Simulation summary

NaHgScBr6 in P-31c, No. 163 | r2SCAN+rVV10 | average QTAIM atomic volume of Na 9.8 Å^3 | average QTAIM atomic volume of Hg 20.9 Å^3 | average QTAIM atomic volume of Sc 10.4 Å^3 | average QTAIM atomic volume of Br 37.3 Å^3
Ac(BH4)3 in Fm-3c, No. 226 | r²SCAN | main component V_zz of the EFG tensor at Ac 0.00 ×10²¹ V/m² | main component V_zz of the EFG tensor at B -0.106 ×10²¹ V/m² | asymmetry parameter η of the B EFG tensor 0.00 | B quadrupolar coupling constant C_Q (absolute value) 0.104 MHz | highest nuclear quadrupole resonance frequency of boron 0.052 MHz | main component V_zz of the EFG tensor at H 1.76 ×10²¹ V/m²
Ir3CuGa4 in I4/mmm, No. 139 | r²SCAN | average QTAIM atomic volume of Ir 18.5 Å^3 | average QTAIM atomic volume of Cu 12.0 Å^3 | average QTAIM atomic volume of Ga 10.8 Å^3
AgMn(PO4)2 in C2/m, No. 12 | r2SCAN+SOC | Ag orbital magnetic moment (spin quantization axis along [1 0 0.46]) 0.013 μB | Mn orbital magnetic moment (spin quantization axis along [1 0 0.46]) -0.017 μB | Ag orbital magnetic moment (spin quantization axis along [−0.30 0 1]) 0.110 μB | Mn orbital magnetic moment (spin quantization axis along [−0.30 0 1]) -0.018 μB
U2ScB6C3 in P6/mmm, No. 191 | r²SCAN | lightness (L*) 74 | color coordinate a* 0.00 | colour coordinate b* 2 | chroma C* 2
BaSm2PtO5 in P4/mbm, No. 127 | GW (G0W0@r2SCAN) (remark: 4f levels left out) | calculated E_g^dir 4.25 eV | QP renormalization factor Z_VBM 0.77 | Z(CBM) 0.83 | calculated band gap including spin-orbit coupling 4.02 eV | calculated E_g^dir (with SOC) 4.10 eV
Y5ScAl6 in Immm | r²SCAN | elastic stiffness constant C44 73.0 GPa | elastic stiffness constant C55 10.7 GPa | elastic stiffness constant C66 71.9 GPa
DyTmO2(CN2) in P3m1, No. 156 | r²SCAN | formation energy per atom -2.45 eV/atom
Sc4HfAs5 in Immm | r²SCAN | calculated band gap including spin-orbit coupling 0.00 eV
Gd3ZrO in Pm-3m, No. 221 | r²SCAN | elastic stiffness constant C11 95.4 GPa | elastic stiffness constant C12 48.8 GPa | elastic stiffness constant C44 52.9 GPa
Na2PuO4 in Pbam, No. 55 | r2SCAN+U | E_hull 0.0 meV atom⁻¹ | calculated density 6.23 g cm⁻³
CaScNi2Si4 in Amm2 | r²SCAN | B_0 118 GPa